Computed values

Formula  Space group  Functional  Hole effective mass at 7° from the a* axis [mₑ]  b-axis hole effective mass [mₑ]  m* of holes at 7° from the c-axis [mₑ]
AgCO2N6  P2/c, monoclinic  r²SCAN  1.5  3.2  4.2